DFT results

substitutionally H-doped MgZnO₂ (Pmc21, 6.25% of O sites, 2.6×10²¹ cm⁻³), ordered alloy, periodic array of neutral dopants, site beside 2 Mg and 2 Zn, at the undoped r2SCAN lattice, site symmetry m, no spin-orbit coupling by LAK on r²SCAN geometries (remark: not checked against measurements; another form is close in energy, and other methods may prefer it) -> Fermi level relative to the conduction band minimum of the undoped host at the same electron concentration with a jellium background 1.561 eV
amorphous gallium-zinc oxide (2:1 Ga:Zn), Ga atom (bonded to 4 O; to 5 O without the defect; 2.18 Å from the defect) at an O vacancy (charge +2; the missing O was bonded to 2 Ga and 1 Zn; nearest metals Zn at 1.7 Å, Ga at 2.2 Å, Ga at 2.6 Å, Ga at 3.1 Å and Zn at 3.1 Å) by r²SCAN (remark: not checked against measurements; a learned potential made the glass; includes a lasting rearrangement of the glass; without the cell's charged background, about 0.2 eV higher per unit of positive charge; with the core hole its sign may differ) -> Ga 1s XPS binding energy shift (initial-state approximation) referenced to the mean of all Ga sites in the defect-free film -0.20 eV, Ga 1s binding energy shift in the initial-state approximation, relative to the same atom without the defect 0.04 eV
added Ni atom in a-SiCN:H (H content 21 at.%), ensemble mean over amorphous models, lowest-energy site in each by r²SCAN+rVV10 on r²SCAN geometries (remark: not checked against measurements; the glass is a bond-switching model; the guest binds to a flaw of the glass in some cells) -> charge-state transition level (2+/0) referenced to the VBM 0.74 eV, charge-state transition level (0/-) referenced to the VBM 1.82 eV
a shorted capacitor of wurtzite Al0.67Sc0.33N (0001) between Mo(110) electrodes, 8 cation planes thick, ordered alloy with zigzag chains of the rarer cation, bcc Mo strained to fit the film, single domain, with 1/3 O added for each outermost cation at its top interface, polarized toward the top interface by PBEsol with a finer k-mesh on r²SCAN+rVV10 geometries (remark: not checked against measurements; an interface reacted; includes any change in the interface's reconstruction) -> ΔE vs. stoichiometric interface (ref. O₂, 0 K, no correction) -4.31 eV per O added
amorphous gallium-zinc oxide (1:5 Ga:Zn), O atom (bonded to 1 Ga and 3 Zn; 2.86 Å from the defect) at interstitial H (charge -1; as H on metal; nearest metals Zn at 1.6 Å, Zn at 1.8 Å, Zn at 3.1 Å, Zn at 3.2 Å and Ga at 3.3 Å) by LAK on r²SCAN geometries (remark: such values missed their lab check; a learned potential made the glass; usually not the lowest form at this charge) -> ¹⁷O QCC (C_Q) 2.28 MHz
4H-SiC [P6₃mc, No. 186], sulfur-vacancy pair (S_C–V_C), 4H polytype, charge +2, on the C site with 4 Si at 1.89 Å and the C site with 4 Si at 1.88 to 1.90 Å, atom: S with 4 Si at 2.17 to 2.39 Å, part of the defect by r²SCAN ΔSCF (remark: such values missed their lab check, which had only other elements) -> S 2p core-level binding energy shift relative to substitutional S on the C site in charge state +2 -0.40 eV, initial-state contribution to the S 2p core-level shift relative to substitutional S on the C site in charge state +2 -0.26 eV, final-state contribution to the S 2p core-level shift relative to S on the C site in charge state +2 -0.14 eV
o-HfO₂ [Pca2₁, No. 29], strontium-vacancy pair (Sr_Hf–V_O), ground-state structure at each charge state q by r²SCAN (remark: the supercell may bias an open shell's anisotropy; not checked against measurements) -> lowest principal elastic dipole moment at charge -1 and E_F = E_v (positive sign: defect expands the lattice) 10.0 eV, intermediate principal value of the force dipole tensor (elastic dipole, positive for dilation of the crystal) in the -1 charge state, E_F at the valence band top 13.4 eV, maximum eigenvalue of the elastic dipole tensor P_ij for q = -1 and E_F = E_VBM (positive = expansive) 16.0 eV
a bilayer of HfSSe (S-Hf-Se from the bottom) on HfSe2 in AbC CaB stacking, sites lettered from the bottom, anions in capitals, strained to a common lattice by HSE06-D3(BJ) on r²SCAN+rVV10 geometries (remark: not checked against measurements; sensitive to the layer spacing, which this method didn't relax) -> E − E(AbC AbC) 124.77 meV per unit cell
cubic BAs [F-43m], Na on B's site, charge -2, Na relaxed off the site, like an interstitial beside a vacancy, no free-carrier scattering, 1e20 defects/cm³ by HSE06 (partly with r²SCAN force constants) + T-matrix and Boltzmann transport (remark: the same calculation in r2SCAN missed its lab check on dopants that give free carriers; from a small supercell, whose images affect the defect strongly; rough, as a distortion around the defect is nearly unstable) -> avg. phonon-defect relaxation rate 1/τ_def (f = 1.5 THz) 2.6 ns⁻¹, avg. phonon-defect relaxation rate 1/τ_def (f = 2 THz) 62 ns⁻¹, avg. phonon-defect relaxation rate 1/τ_def (f = 3 THz) 87 ns⁻¹, avg. phonon-defect relaxation rate 1/τ_def (f = 4 THz) 140 ns⁻¹, avg. phonon-defect relaxation rate 1/τ_def (f = 6 THz) 100 ns⁻¹, avg. phonon-defect relaxation rate 1/τ_def (f = 8 THz) 99 ns⁻¹
a-In–Ga–Zn–O with cation ratio In:Ga:Zn = 2:1:3, O atom (bonded to 1 In, 1 Ga and 1 Zn; 2.81 Å from the defect) at interstitial H (charge -1; as H on metal; nearest metals Ga at 1.6 Å, In at 2.1 Å, In at 2.9 Å, Zn at 3.4 Å and Ga at 3.7 Å) by r²SCAN (remark: not checked against measurements; a learned potential made the glass; usually not the lowest form at this charge; includes a lasting rearrangement of the glass; without the cell's charged background, about 0.2 eV higher per unit of positive charge; with the core hole its sign may differ) -> O 1s XPS binding energy shift (initial-state approximation) referenced to the mean of all O sites in the defect-free film -0.03 eV, O 1s binding energy shift in the initial-state approximation, relative to the same atom without the defect -0.04 eV
a-In–Ga–Zn–O with cation ratio In:Ga:Zn = 1:3:2, Ga atom (bonded to 4 O; 2.96 Å from the defect) at an O vacancy holding two H (charge 0; as two H on metals; the missing O was bonded to 2 Ga and 2 Zn; nearest metals Zn at 1.9 Å, Ga at 2.0 Å, Ga at 2.1 Å, Zn at 2.4 Å and Zn at 3.4 Å) by LAK on r²SCAN geometries (remark: such values missed their lab check; a learned potential made the glass) -> ⁷¹Ga QCC (C_Q) -18.6 MHz
ordered Hf₀.₅Zr₀.₅O₂ [Pc, No. 7], strontium-hydrogen pair (Sr_Hf–Hᵢ), polar orthorhombic phase, Hf and Zr in alternate (001) planes, charge 0, spin 1/2, about C1 symmetry, nucleus: O with 1 O at 2.08 Å, 1 Hf at 2.09 Å, 1 Zr at 2.10 Å and 1 Sr at 2.32 Å, with the most spin by PBEsol on HSE06 geometries (remark: this charge is never the stable one) -> ¹⁷O hyperfine coupling (A_xx + A_yy + A_zz)/3 -37.1 MHz, anisotropic ¹⁷O hyperfine coupling constant b (A∥ = a + 2b) -78.7 MHz, ¹⁷O quadrupolar coupling constant C_Q -7.56 MHz, Voronoi spin population of the atom 0.500 electrons
the reactant complex of the gas-phase abstraction Ta(CH3)3Cl2 + Br → Ta(CH2)(CH3)2Cl2 + HBr, doublet by ωB97X-D3(BJ) -> spin density summed over the first reactant's atoms 0.35
AlCl₃* on Al/Rh-terminated RhAl(110) precovered with 15.8 Al*/nm², in-plane cell area 1.01 nm² by rev-vdW-DF2 (remark: the surface itself rearranges) -> shortest bond from adsorbate Al to surface Al 2.61 Å, shortest interfacial Cl–Al bond, adsorbate Cl to surface Al 2.35 Å, maximum Al-Cl bond length within the adsorbate 2.33 Å
bixbyite In2O3 [Ia-3], Au on In's site, S6-symmetric In site, neutral, 1e20 defects/cm³ by HSE06 (partly with r²SCAN force constants) + T-matrix and Boltzmann transport (remark: the same calculation in r2SCAN missed its lab check) -> lattice thermal conductivity κ_L at 300 K for a boundary mean free path of 20 nm 3.51 W/mK, lattice thermal conductivity κ_L at 300 K for a boundary mean free path of 100 nm 5.62 W/mK, lattice thermal conductivity κ_L at 300 K for a boundary mean free path of 1000 nm 9.17 W/mK
corundum (Al₂O₃), magnesium-zirconium pair (Mg_Al–Zr_Al), charge +1, spin 1/2, about C1 symmetry, nucleus: O with 3 Al at 1.86 to 1.95 Å and 1 Mg at 2.10 Å, 2.71 Å from the atom with the most spin by HSE -> ¹⁷O hyperfine coupling (A_xx + A_yy + A_zz)/3 -2.87 MHz, anisotropic ¹⁷O hyperfine coupling constant b (A∥ = a + 2b) -3.93 MHz, ¹⁷O quadrupolar coupling constant C_Q 2.92 MHz, nuclear quadrupole coupling asymmetry η 0.18, Voronoi spin population of the atom 0.020 electrons, N_s↑ − N_s↓ in the atom's PAW sphere 0.001 electrons